Relaxed structures from a DFT study of the recoil ejection of F from the surface of initially bare cubic TaN(100), then modified (added F: 1.3 per nm²)

They can include metastable forms, forms that only their symmetry keeps from distorting, and reference structures, such as a clean host or a free molecule. Many lattices were held, and may come from another functional. Learned potentials proposed many of the starting structures, and made any amorphous part.

A slab (1 F, 32 N and 32 Ta atoms), relaxed in r2SCAN with the first 32 atoms held:
65
Lattice="8.7743 0 0 0 8.7743 0 0 0 22.6" pbc="T T F"
N 0 0 2
Ta 2.194 0 2
N 4.387 0 2
Ta 6.581 0 2
Ta 0 2.194 2
N 2.194 2.194 2
Ta 4.387 2.194 2
N 6.581 2.194 2
N 0 4.387 2
Ta 2.194 4.387 2
N 4.387 4.387 2
Ta 6.581 4.387 2
Ta 0 6.581 2
N 2.194 6.581 2
Ta 4.387 6.581 2
N 6.581 6.581 2
Ta 0 0 4.194
N 2.194 0 4.194
Ta 4.387 0 4.194
N 6.581 0 4.194
N 0 2.194 4.194
Ta 2.194 2.194 4.194
N 4.387 2.194 4.194
Ta 6.581 2.194 4.194
Ta 0 4.387 4.194
N 2.194 4.387 4.194
Ta 4.387 4.387 4.194
N 6.581 4.387 4.194
N 0 6.581 4.194
Ta 2.194 6.581 4.194
N 4.387 6.581 4.194
Ta 6.581 6.581 4.194
N 2.346 2.344 6.385
N 6.739 2.351 6.384
N 4.276 4.277 6.405
N 8.662 4.287 6.391
N 2.35 6.735 6.385
N 6.735 6.735 6.388
N 4.288 8.661 6.396
N 8.671 8.674 6.44
Ta 2.086 0.135 6.495
Ta 6.503 0.147 6.46
Ta 0.139 2.085 6.479
Ta 4.532 2.091 6.483
Ta 2.09 4.531 6.478
Ta 6.483 4.53 6.48
Ta 0.143 6.504 6.476
Ta 4.532 6.483 6.476
Ta 2.162 2.152 8.446
Ta 6.519 2.178 8.444
Ta 2.169 6.532 8.447
Ta 4.358 0.024 8.457
Ta 0.012 4.38 8.454
Ta 4.396 4.387 8.465
Ta 6.535 6.531 8.451
Ta 0.053 0.022 8.675
N 8.756 6.56 8.736
N 6.561 8.762 8.703
N 4.358 2.198 8.821
N 8.738 2.214 8.76
N 2.194 4.362 8.805
N 6.581 4.369 8.814
N 4.371 6.579 8.799
N 2.225 8.737 8.802
F 8.764 0.002 10.61
